{"compound": "Au₄AgIn", "space_group": "C2/m", "system": "[001] axis strained uniaxially by -1.6%", "method": "DFT-LDA", "electronic density of states near the Fermi level (within about 0.2 eV) [states/eV per atom]": 0.284, "strain energy per atom [meV per atom]": 0.894, "applied uniaxial stress (σ > 0 for tension) [GPa]": -0.984}